Simulation summary

RPBE-D3//r²SCAN+rVV10 gives Hf(NMe2)4 adsorbed on bare β-Si3N4(10-10) (non-dissociative adsorption, θ = 0.76 nm⁻²) (remark: not checked against measurements; at best metastable, as a reacted form is lower in r2SCAN+rVV10; a bond of the surface opens) a ΔE_ads (negative means binding) of -4.47 eV. optB88-vdW//rev-vdW-DF2 gives atomic F adsorbed on Si-terminated tetragonal WSi2(112) precovered with 9.6 F per nm² (1.24 nm² cell) (remark: the same calculation in rev-vdW-DF2 missed its lab check on clean surfaces; the surface itself rearranges; may include a further rebuilding of the surface) a binding energy to the surface (negative if bound) of -4.91 eV and a ΔE_ads relative to the clean surface (positive = weaker adsorption) of 0.73 eV. rev-vdW-DF2 predicts that AlH3(N(CH3)3) adsorbed on Mo(110) precovered with 2.9 (CH3)3CN per nm² (1.75 nm² surface supercell) (remark: this method missed its lab check on clean surfaces; it may split as it lands) has a binding energy to the surface (negative if bound) of -2.65 eV. RPBE//rev-vdW-DF2 gives CH3CH(CH3)OH adsorbed on Ru(0001) precovered with 1.3 hfac per nm² (1.59 nm² cell, hfac: hexafluoroacetylacetonate) (remark: the same calculation in rev-vdW-DF2 missed its lab check on clean surfaces) a binding energy to the surface (negative if bound) of -0.28 eV. ωB97M-V//r²SCAN+rVV10 predicts that AlEt3 adsorbed on bare bixbyite Y2O3(111) (non-dissociative adsorption, θ = 0.52 nm⁻²) (remark: not checked against measurements; counts from the monomer, though the vapour can be largely dimers) has a ΔE_ads (negative means binding) of -3.36 eV. rev-vdW-DF2 predicts that SiH2Cl2 adsorbed on Si-terminated MnP-type RhSi(011) (axes b < a < c) precovered with 4.4 PF3 per nm² (1.58 nm² surface supercell) (remark: this method missed its lab check on clean surfaces) has a binding energy to the surface (negative if bound) of -0.31 eV. r²SCAN+rVV10 gives acetylacetone (enol) adsorbed on diamond(111), with one H on each top C atom (non-dissociative adsorption, θ = 1.14 nm⁻²) (remark: not checked against measurements) a ΔE_ads (negative means binding) of -0.52 eV. r²SCAN+rVV10//rev-vdW-DF2 gives RuF5 adsorbed on Ru/Si-terminated CsCl-type RuSi(110) precovered with 7.2 CH3 per nm² (0.97 nm² surface supercell) (remark: the same calculation in rev-vdW-DF2 missed its lab check on clean surfaces; the surface itself rearranges; the layer rearranges into a higher form than its reference, and a lower one may exist) a binding energy to the surface (negative if bound) of -3.44 eV. RPBE//rev-vdW-DF2 predicts that Ni(CO)4 on the Al/Ni-terminated (110) surface of NiAl (remark: the same calculation in rev-vdW-DF2 missed its lab check) has a binding energy to the surface (negative if bound) of -0.40 eV and a formation energy relative to Ni(s), CH4(g), H2O(g) and H2(g) of 7.82 eV. r²SCAN+rVV10 predicts that Sn(NMe2)4 adsorbed on bare GaN(10-10) (non-dissociative adsorption, θ = 1.01 nm⁻²) (remark: not checked against measurements) has a ΔE_ads (negative means binding) of -4.74 eV. r²SCAN+rVV10//rev-vdW-DF2 gives Al(CH3)3 adsorbed on Al-terminated Al3Ta(110) precovered with 5.7 I per nm² (1.4 nm² cell) (remark: the same calculation in rev-vdW-DF2 missed its lab check on clean surfaces; the layer rearranges into a higher form than its reference, and a lower one may exist; it may split as it lands) a binding energy to the surface (negative if bound) of -0.78 eV. optB88-vdW//rev-vdW-DF2 gives Cl-precovered Ir(111) (7.8 Cl per nm²) with adsorbed BH3 (1.03 nm² surface supercell) (remark: the same calculation in rev-vdW-DF2 missed its lab check on clean surfaces; the layer rearranges into a higher form than its reference, and a lower one may exist; the search may have missed a lower arrangement of the layer) a binding energy to the surface (negative if bound) of -1.64 eV and a ΔE_ads relative to the clean surface (positive = weaker adsorption) of 0.85 eV.